Simulation summary

amorphous indium-gallium oxide (1:2 In:Ga), O atom (bonded to 3 Ga; 3.62 Å from the defect) at an O vacancy holding two H (charge +2; as one H on metal and a hydroxyl; the missing O was bonded to 4 Ga; nearest metals Ga at 1.8 Å, Ga at 2.0 Å, Ga at 2.2 Å, Ga at 2.2 Å and Ga at 3.3 Å)
functional: r²SCAN
remark: not checked against measurements; a learned potential made the glass; without the cell's charged background, about 0.2 eV higher per unit of positive charge; with the core hole its sign may differ
O 1s BE shift (initial state only) vs. mean O BE of the defect-free film: 0.62 eV
initial-state O 1s core-level shift (CLS) from the same atom's binding energy in the pristine structure: 0.13 eV